Calculated properties

BaCsBr3 in No. 161, (02-21) face by r2SCAN+rVV10 → surface energy σ 0.29 J/m²
tricobalt nitride in No. 182, (0001) face by r2SCAN → surface energy σ 1.82 J/m²
Ag2ZnGeSe2S2 in Pmn21, (010) surface by r2SCAN → surface energy σ 0.19 J/m²
Ga2AgSc3 in No. 164, (10-10) face by r2SCAN → surface energy σ 1.38 J/m²
Heusler InNi2Sc, (111) face, without spin polarization by r2SCAN → surface energy σ 1.68 J/m²
ZnZr in No. 221, (111) face by r2SCAN → surface energy σ 1.94 J/m²
Pt3Se4 in No. 12, (001) face by r2SCAN+D4 → surface energy σ 0.20 J/m²
columbite-type nickel metavanadate, (310) face by r2SCAN+U → surface energy σ 0.80 J/m²